Computed values

* bare TiN(100), RuO4 adsorbed on a full inhibitor layer of acetic acid (bound by AcOH → C2H3O2* + ½ H2; 5.6 per nm²), less one molecule per cell,, 1.78 nm² cell: r2SCAN+rVV10 (remark: its electronic state is in doubt) shortest oxygen–titanium distance, from the molecule to the surface 1.76 Å, precursor Ru height above the top non-hydrogen atom of the undisturbed layer -0.7 Å, total Bader charge of the adsorbed molecule -1.59 e